Simulation summary

r2SCAN meta-GGA predicts that a (30-32) slab of ZrCoGa (space group P-62m) has a surface energy of 1.99 J/m2.

r2SCAN meta-GGA gives a (011) slab of PbTiO3 (space group Amm2) a surface energy of 0.88 J/m2.

r2SCAN meta-GGA predicts that the (10-2) surface of SrCaMgTeO6 (space group Pc) has a surface energy of 1.44 J/m2.

r2SCAN meta-GGA gives a (10-11) slab of ThNi4B (space group P6/mmm) (spin-unpolarized) a surface energy of 1.99 J/m2.

r2SCAN meta-GGA gives a (130) slab of Zr3GaN (space group Cmcm) a surface energy of 1.77 J/m2.

DFT (PBEsol) gives a (20-21) slab of Zr2Ni3Si (space group P6_3/mmc) (spin-unpolarized) a surface energy of 2.28 J/m2.

r2SCAN meta-GGA predicts that a (11-1) slab of Ca2YNbO6 (space group P2_1/c) has a surface energy of 1.24 J/m2.

r2SCAN meta-GGA predicts that a (102) slab of Ti2ZnAl (space group P4/mmm) has a surface energy of 1.80 J/m2.

r2SCAN meta-GGA predicts that a (110) slab of Be8Cd8Si16As31P (space group P1) has a surface energy of 0.74 J/m2.

r2SCAN+rVV10 predicts that the (10-11) surface of Ni2HfSb (space group P63/mmc) (no spin) has a surface energy of 2.05 J/m2.

r2SCAN+rVV10 predicts that a (210) slab of TiB12 (space group Fm-3m) (remark: perhaps lowered by a distortion) has a surface energy of 2.60 J/m2.

r2SCAN meta-GGA predicts that a (111) slab of BaHgGeTe4 (space group Ama2) has a surface energy of 0.31 J/m2.

r2SCAN+rVV10 predicts that a (010) slab of Ag2HgSiSeS3 (space group Cm) (remark: perhaps lowered by a distortion) has a surface energy of 0.48 J/m2.

r2SCAN meta-GGA gives a (010) slab of Fe2Rh5Ge (space group Pbam) a surface energy of 2.17 J/m2.

r2SCAN+rVV10 predicts that a (11-1) slab of CuGa3(NO2)4(NO3)16 (space group C2) (remark: may be polar) has a surface energy of 0.25 J/m2.

r2SCAN meta-GGA predicts that the (110) surface of orthorhombic BeSiN2 (space group Pna21) (remark: may be polar) has a surface energy of 2.73 J/m2.